{"formula": "RbCoFe2Br8", "sg": "P1", "xc": "HSE", "calculated minimum direct band gap [eV]": 1.49}
{"formula": "Hg5CrO6", "sg": "C2/c", "xc": "r²SCAN+U", "calculated minimum direct band gap [eV]": 1.51, "calculated band gap including spin-orbit coupling [eV]": 1.34, "calculated lowest direct bandgap including spin-orbit interaction [eV]": 1.49}
{"formula": "LiAtO₃", "sg": "P6₃, No. 173", "xc": "HSE", "calculated minimum direct band gap [eV]": 4.36, "calculated band gap including spin-orbit coupling [eV]": 2.88, "calculated lowest direct bandgap including spin-orbit interaction [eV]": 3.23}
{"formula": "C11H10N2O5", "sg": "P-1", "xc": "r²SCAN+rVV10", "calculated minimum direct band gap [eV]": 2.57}
{"formula": "NaBaUN₃", "sg": "C2/c, No. 15", "xc": "r²SCAN", "calculated minimum direct band gap [eV]": 1.19, "calculated band gap including spin-orbit coupling [eV]": 0.97}
{"formula": "C₄H₄ILiO₅", "sg": "P2₁/c, No. 14", "xc": "HSE", "calculated minimum direct band gap [eV]": 3.64, "calculated band gap including spin-orbit coupling [eV]": 3.40, "calculated lowest direct bandgap including spin-orbit interaction [eV]": 3.52}
{"formula": "C₁₀H₇BrN₂O₂", "sg": "P-1, No. 2", "xc": "HSE", "calculated minimum direct band gap [eV]": 2.25, "calculated band gap including spin-orbit coupling [eV]": 2.24}
{"formula": "C₄HCl₂NO₂", "sg": "P2₁/c, No. 14", "xc": "HSE", "calculated minimum direct band gap [eV]": 3.28, "calculated band gap including spin-orbit coupling [eV]": 3.25}
{"formula": "YVSeS₃", "sg": "P-1, No. 2", "xc": "r²SCAN+rVV10", "calculated minimum direct band gap [eV]": 1.25}
{"formula": "Na₂Co(PO₄)F", "sg": "Pbcn, No. 60", "xc": "r²SCAN+U", "calculated minimum direct band gap [eV]": 3.76}
{"formula": "Sr₂AuAs", "sg": "R-3m, No. 166", "xc": "HSE", "calculated minimum direct band gap [eV]": 0.90, "calculated band gap including spin-orbit coupling [eV]": 0.38, "calculated lowest direct bandgap including spin-orbit interaction [eV]": 0.78}
{"formula": "Ra₂VS₄", "sg": "P2₁/m, No. 11", "xc": "HSE", "calculated minimum direct band gap [eV]": 1.92, "calculated band gap including spin-orbit coupling [eV]": 1.90}